Calculated properties

low-density a-InGaZnO4 model with ρ = 5.24 g·cm⁻³, O vacancy with one H 2.5 Å away (charge 0; as H on metal; the missing O was bonded to 1 Ga and 2 Zn; the metals nearest to the vacant site are Ga at 1.7 Å, Zn at 1.8 Å, Zn at 2.2 Å, Ga at 3.5 Å and Zn at 3.6 Å)
functional: DFT (r2SCAN)
remark: not checked against measurements; a learned potential made the glass; this form is never the stable one in HSE06
rms width of the whole ESR spectrum from In, Ga and H hyperfine coupling: 41.6 mT
standard deviation σ of the entire In, Ga and H hyperfine pattern in ESR after removing the nucleus with the largest contribution: 6.6 mT
participation ratio (PR) of the spin density as a fraction of a roughly 170-atom cell: 0.046